formula	symmetry	theory	shear modulus of elasticity [GPa]	Young's modulus of elasticity [GPa]
monoclinic Rh3LiO6	Cm, #8	DFT-r2SCAN	65	170
triclinic Ba5Sr2O9	P-1, #2	DFT-r2SCAN	39	97
orthorhombic Ta2CuS4	Pmn21, #31	DFT-r2SCAN	51	130
orthorhombic Cu7PbCa8F32	Cmmm, #65	DFT-PBEsol	31	82
tetragonal In2MgSiP4	I-42m, #121	r2SCAN+rVV10	36	93
monoclinic HfNiCa2O6	P21/c, #14	DFT-r2SCAN	101	257
TaNbS3	Cm	DFT-r2SCAN	66	162
cubic GaHgSr2	Fm-3m, #225	DFT-r2SCAN	20	50